Simulation summary

PBEsol predicts that Zr2Zn3Al2Sn (F222) (remark: doubtful) has an energy of mixing from Zr2Zn3Al3 and Zr2Zn3Sn3 in the Pmmm structure of -23.93 meV/atom.